According to HSE06 ΔSCF on r2SCAN+rVV10 geometries, a surface Al atom (bonded to 6 O; 0.7 Å below the adsorbate-free surface's top heavy atom) beside the adsorbed product of the step SiMe3(NMe2) → SiMe3* + NMe2* on bare α-Al2O3(0001) (coverage 0.73 per nm²) (remark: its lab check passed, but had no case like this; its calibration, in a metal, may not carry over; the product may have lower forms) has an Al 2p3/2 core-electron binding energy (CEBE) from the adsorbate-free substrate's vacuum level on a scale anchored to one measured line of 78.46 eV. According to PBEsol ΔSCF on r2SCAN+rVV10 geometries, a surface Al atom (bonded to 6 Ni and 4 Al, and to N of the adsorbate; 0.1 Å above the adsorbate-free surface's top heavy atom; one of 2 alike) beside intact adsorbed NH on bare NiAl(110) surface (adsorbate coverage of 1.08 per nm²) (remark: its lab check passed, but had no case like this; its calibration, in a metal, may not carry over) has an Al 2p3/2 BE (vs. EF, one-point calibration to experiment) of 72.62 eV. At the RPBE ΔSCF on r2SCAN+rVV10 geometries level, a surface Al atom (bonded to 6 Ru and 4 Al, and to Ta of the adsorbate; 0.1 Å below the adsorbate-free surface's top heavy atom; one of 2 alike) beside intact adsorbed Ta(NMe2)5 on bare RuAl(110) surface (adsorbate coverage of 1.00 per nm²) (remark: its lab check passed, but had no case like this; its calibration, in a metal, may not carry over; at best metastable, as a reacted form is lower) shows an Al 2p3/2 BE (vs. EF, one-point calibration to experiment) of 71.80 eV.